DFT results

Q: What does r²SCAN+U give for Sr2VO(AsO4)2 [Cc, no. 9]?
A: The C44 is 49.2 GPa, the C55 is 64.6 GPa, the C66 is 29.9 GPa, the C15 is -15.0 GPa, the C25 is 5.2 GPa and the C35 is -1.0 GPa.